First-principles data

## monoclinic BaGeS3 (space group P21/c, no. 14)
r²SCAN+rVV10 results
C11: 32.7 GPa
C12: 19.7 GPa
C13: 28.3 GPa
C22: 85.1 GPa
C23: 20.6 GPa
C33: 59.8 GPa

## orthorhombic BaTe2O6 (space group Cmcm, no. 63)
r2SCAN results
C44: 25.9 GPa
C55: 64.7 GPa
C66: 12.3 GPa

## MnAu5Zn6 (space group Immm)
r2SCAN results
C44: 44.5 GPa
C55: 25.2 GPa
C66: 49.7 GPa

## Sr4CoNbO8 (space group Cmmm)
r²SCAN+U results
C44: 71.1 GPa
C55: 104 GPa
C66: 69.7 GPa

## C18H20MnN4O6S2 (space group P-1)
r²SCAN+rVV10 results
C45: -6.2 GPa
C46: -13.0 GPa
C56: 4.8 GPa

## tetragonal SrCr2As2 (space group I4/mmm, no. 139)
r2SCAN results
C11: 103 GPa
C12: 34.4 GPa
C13: 43.1 GPa
C33: 79.0 GPa
C44: 31.1 GPa
C66: 33.1 GPa

## Ti2V3C4 (space group C2/m)
r2SCAN results
C11: 426 GPa
C12: 139 GPa
C13: 140 GPa
C22: 475 GPa
C23: 100 GPa
C33: 465 GPa

## trigonal Ca3Pd4Sn2P2 (space group P-3m1, no. 164)
r2SCAN results
C11: 146 GPa
C12: 76.8 GPa
C13: 47.0 GPa
C33: 106 GPa
C44: 30.8 GPa
C14: -1.1 GPa

## monoclinic CaSc2Zr3N6 (space group C2/m, no. 12)
r2SCAN results
C11: 426 GPa
C12: 102 GPa
C13: 107 GPa
C22: 438 GPa
C23: 114 GPa
C33: 418 GPa

## triclinic C28H22N4O2 (space group P-1, no. 2)
r²SCAN+rVV10 results
C24: 0.7 GPa
C25: 0.0 GPa
C26: 7.3 GPa
C34: -6.9 GPa
C35: 1.2 GPa
C36: -0.1 GPa

## rhombohedral Li3LaSe3 (space group R-3, no. 148)
r2SCAN results
C15: -4.0 GPa

## defect chalcopyrite zinc selenogallate
r2SCAN results
C16: 0.6 GPa

## monoclinic Ca2MnGe2 (space group C2/m, no. 12)
r2SCAN results
C11: 86.2 GPa
C12: 33.0 GPa
C13: 31.4 GPa
C22: 123 GPa
C23: 19.7 GPa
C33: 120 GPa

## triclinic NiCoO3 (space group P-1, no. 2)
r²SCAN+U results
C11: 371 GPa
C12: 139 GPa
C13: 137 GPa
C22: 361 GPa
C23: 139 GPa
C33: 308 GPa

## Ba2AuS3 (space group Immm)
r²SCAN+rVV10 results
C44: 22.6 GPa
C55: 14.5 GPa
C66: 22.2 GPa

## face-centered cubic lanthanum metal
r2SCAN results
C11: 31.8 GPa
C12: 18.3 GPa
C44: 14.8 GPa
experimental value: C11 = 34.5 GPa (fcc, single crystal, 298 K, metastable fcc phase), C12 = 20.4 GPa (fcc, single crystal, 298 K, metastable fcc phase), C44 = 18 GPa (fcc, single crystal, 298 K, metastable fcc phase)